r2SCAN predicts that ordered CsSbS0.5Te1.5 (P1, no. 1) has an orientationally averaged effective hole mass (harmonic average) of 1.738 m₀ and a max. Γ phonon freq. (computed cell) of 345.9 1/cm.

r2SCAN gives HfIn2Sn (I-4m2) a formation energy per atom of -0.11 eV atom⁻¹.